DFT results

Q: What does GGA-PBEsol give for polar orthorhombic (Pca21) Hf0.75Zr0.25O2 with Sc on 6.25% of the cation sites and compensating vacancies on 1.56% of the O sites (fully relaxed, one Hf23Zr7Sc2O63 SQS, lowest unconstrained polarization switching pathway found for 32 f.u.) (remark: not checked against measurements)?
A: The polarisation switching barrier is 49.4 meV per formula unit.